Calculated properties

| compound | case | functional | remark | E_ads of the molecule (negative = bound) [eV] |
|---|---|---|---|---|
| Cu (111), bare | bis(cyclopentadienyl)ruthenium adsorbed on a full inhibitor layer of 3-hexyne (bound by hexyne → C6H9* + ½ H2; 2.7 per nm²), surface cell area 1.48 nm² | r2SCAN+rVV10 | not checked against measurements | -0.60 |